According to HSE06, monoclinic lithium scandium indium telluride (Li₄Sc₃InTe₈) (space group No. 12) has an energy of mixing ΔE_mix (reference states: LiScTe₂ and LiInTe₂, both in space group Pnnm) of 8.110 meV/atom.